With DFT-PBEsol, we obtain for L10 FeNi (110) (5.2 Å slab) a calculated band gap of 0.00 eV. Calculations on the (001) surface of CsRb4Br5 in I4/mmm (17.3 Å film) with optB88-vdW yield a calculated band gap of 4.02 eV.